At the r2SCAN meta-GGA level, MnCoAl2 in P4/mmm shows an ω<sub>p</sub> of 4.63 eV, an RMS Fermi velocity of 5.49 ×10⁵ m/s, a ρ·λ of 13.1 ×10⁻¹⁶ Ω m², a ħω_p,min of 4.09 eV, a Drude plasma energy (maximum over directions) of 5.54 eV and a ρ<sub>0λ</sub> along the best axis of 9.07 ×10⁻¹⁶ Ω m².
According to r2SCAN meta-GGA, Pt<sub>10</sub>YSr in Pmmm has an ω<sub>p</sub> of 4.96 eV, an RMS Fermi velocity of 5.07 ×10⁵ m/s, a ρ·λ of 10.9 ×10⁻¹⁶ Ω m², a ħω_p,min of 4.32 eV, a Drude plasma energy (maximum over directions) of 5.95 eV and a ρ<sub>0λ</sub> along the best axis of 7.41 ×10⁻¹⁶ Ω m².